Computed values

When Hg2Zn2SSeTe2 (Fmm2, #42) is calculated with HSE06 hybrid DFT, the calculated band gap is 0.66 eV. We ran HISS+SOC on InAl4P5 (I-4) and found that its calculated band gap is 2.63 eV. When Nb8Te3S (I4mm, #107) is calculated with HSE06+D3(BJ), the formation energy is -0.49 eV/atom. When Na2H4O2BrI (Pmm2, #25) is calculated with r²SCAN+D3(BJ)-ATM, the highest zone-centre vibration of the computed cell is 3605 cm⁻¹. When Ge5Sn3C6 (Cm, #8) is calculated with r2SCAN meta-GGA, the formation energy is 0.70 eV/atom. When Fr4BiAsSb4 (Fmm2) is calculated with PET-MAD-S 1.6 (machine-learned potential), the formation energy is -0.43 eV/atom. When ZnInScSe3 (Cmcm, #63) is calculated with r2SCAN meta-GGA, the hole mass (harmonic mean over directions) is 0.786 m_e. When CdBeSeTe (Pmm2, #25) (+0.5% (100) biaxial strain) is calculated with PET-MAD-S 1.6 (machine-learned potential), the lowest optical phonon at the zone centre (negative if imaginary) is 67.21 cm⁻¹.